wurtzite aluminum nitride, Zn interstitial defect (Znᵢ), charge state q = 0 / PBEsol / d(Zn–Al) for the 2nd–3rd nearest Al atoms 2.35 angstrom / bond-stretching force constant between zinc and each of its 2nd to 3rd closest aluminum atoms 7.5 eV/Å² / distance from Zn to each of its 4th through 5th closest Al neighbors 2.50 angstrom / bond-stretching force constant k between Zn and its 4th through 5th closest Al atoms 3.9 eV/Å²